## Mn5C2 [C2/c], +3% biaxial strain in the (001) plane, other dimensions held
MACE-MPA-0 (machine-learned potential) results
energy relative to the unstrained cell: 21.90 meV/atom
mean in-plane stress, positive in tension: 11.71 GPa

## GaAl₂As₃ [Imm2], +3% biaxial strain in the (001) plane, other dimensions held
PBEsol results
remark: doubtful
energy relative to the unstrained cell: 19.38 meV/atom

## Pb₅CdTe₆ [C2/m], +4.5% uniaxial strain along [010]
PBE results
energy relative to the unstrained cell: 8.768 meV/atom
uniaxial stress, positive in tension: 1.795 GPa

## NiAuSn₆Bi₂ [C2], -2.25% biaxial strain in the (010) plane, other dimensions held
PBEsol results
remark: doubtful
energy relative to the unstrained cell: 13.09 meV/atom

## Be₂Zn₃S₃Se₂ [R3m], -2.25% biaxial strain in the (0001) plane, other dimensions held
PBEsol results
energy relative to the unstrained cell: 11.67 meV/atom
mean in-plane stress, positive in tension: -4.538 GPa

## ordered In₀.₅Ga₀.₅N [Pmn2₁], +2% biaxial strain in the (001) plane, other dimensions held
PBE results
energy relative to the unstrained cell: 11.24 meV/atom
mean in-plane stress, positive in tension: 6.412 GPa

## ScYAl2O6 [P-3m1], -0.8% biaxial strain in the (11-20) plane
SevenNet-l3i5 (machine-learned potential) results
energy relative to the unstrained cell: 1.220 meV/atom
mean in-plane stress, positive in tension: -2.154 GPa

## theta-alumina, -0.8% biaxial strain in the (001) plane
rigid-ion Morse (force field) results
energy relative to the unstrained cell: 1.109 meV/atom
mean in-plane stress, positive in tension: -2.446 GPa

## Fe₃PtNi₈ [Pmmm], -3% biaxial strain in the (100) plane
PBEsol results
remark: doubtful
energy relative to the unstrained cell: 21.19 meV/atom

## SnSiO4 [P21], +1% biaxial strain in the (010) plane, other dimensions held
rigid-ion Morse (force field) results
remark: doubtful: it relaxed to a cell whose proportions differ from the given one's by over 8%
energy relative to the unstrained cell: 0.392 meV/atom
mean in-plane stress, positive in tension: 0.398 GPa

## ordered Ge₀.₅Sn₀.₂₅Si₀.₂₅O₂ [Pm], -1% biaxial strain in the (001) plane
PET-OMat-S+D3(BJ) (machine-learned potential) results
energy relative to the unstrained cell: 2.132 meV/atom
mean in-plane stress, positive in tension: -3.518 GPa

## ordered Hf₀.₇₅Zr₀.₂₅O₂ [Amm2], -0.5% uniaxial strain along [001]
PBE results
energy relative to the unstrained cell: 0.297 meV/atom
uniaxial stress, positive in tension: -1.331 GPa

## cubic SrTiO3 [Pm-3m], +4.5% biaxial strain in the (001) plane
PBEsol results
energy relative to the unstrained cell: 49.68 meV/atom
mean in-plane stress, positive in tension: 13.95 GPa

## RhPtO4 [Pmmm], -1.2% biaxial strain in the (001) plane
SevenNet-0 (machine-learned potential) results
energy relative to the unstrained cell: 5.512 meV/atom
mean in-plane stress, positive in tension: -6.692 GPa

## BAlSb₂ [R3m], -0.5% biaxial strain in the (0001) plane
MACE-MPA-0 (machine-learned potential) results
energy relative to the unstrained cell: 0.299 meV/atom
mean in-plane stress, positive in tension: -0.397 GPa

## rock-salt potassium fluoride, +1.5% uniaxial strain along [111], other dimensions held
LDA results
energy relative to the unstrained cell: 0.360 meV/atom
uniaxial stress, positive in tension: 0.923 GPa

## BaSrCuO₃ [Imm2], -2.25% biaxial strain in the (001) plane
SevenNet-l3i5 (machine-learned potential) results
energy relative to the unstrained cell: 8.258 meV/atom
mean in-plane stress, positive in tension: -3.741 GPa

## Ti₂CN [R3̄m], +2.4% uniaxial strain along [1-100], other dimensions held
GFN1-xTB (tight binding) results
energy relative to the unstrained cell: 7.317 meV/atom
uniaxial stress, positive in tension: 9.284 GPa

## GeC₅Si₂ [Cm], +2% uniaxial strain along [100]
GFN1-xTB (tight binding) results
energy relative to the unstrained cell: 5.720 meV/atom
uniaxial stress, positive in tension: 9.221 GPa

## Bi5SbSe2Te7 [P3m1], +1% biaxial strain in the (0001) plane, other dimensions held
GFN1-xTB (tight binding) results
energy relative to the unstrained cell: 1.865 meV/atom
mean in-plane stress, positive in tension: 1.003 GPa

## TiPBr [P3m1], -0.5% biaxial strain in the (0001) plane
MACE-MPA-0+D3(BJ) (machine-learned potential) results
energy relative to the unstrained cell: 0.295 meV/atom
mean in-plane stress, positive in tension: -0.419 GPa

## inverse spinel MgGa2O4 [Imma], -2.4% uniaxial strain along [010]
MACE-MPA-0 (machine-learned potential) results
energy relative to the unstrained cell: 4.663 meV/atom
uniaxial stress, positive in tension: -5.968 GPa

## AgCuAl [C2/m], +3% biaxial strain in the (001) plane, other dimensions held
PET-OMAD-S (machine-learned potential) results
energy relative to the unstrained cell: 18.86 meV/atom
mean in-plane stress, positive in tension: 6.552 GPa

## ordered PbS₀.₅Se₀.₅ [P4/mmm], -1% uniaxial strain along [001]
MACE-MPA-0 (machine-learned potential) results
energy relative to the unstrained cell: 0.936 meV/atom
uniaxial stress, positive in tension: -1.062 GPa